Simulation summary

r2SCAN+rVV10 run on monoclinic N2O4 (space group P21/c), (20-1) surface finished: surface energy γ = 0.15 J/m²